DFT results

We ran HSE06 on CuSe3I in R-3m and found that its calculated minimum direct band gap is 2.18 eV, its calculated band gap in the presence of spin-orbit coupling is 1.93 eV and its calculated spin-orbit-corrected direct band-gap energy is 2.08 eV. Experimentally, CuSe3I (R-3m) has a band gap of 1.95 eV and an optical gap of 2.0 eV (single crystal, 298 K, approximate value, spectral reflectance).
We ran HSE06 on Cs₄O₄Os in I4/m and found that its calculated minimum direct band gap is 2.25 eV.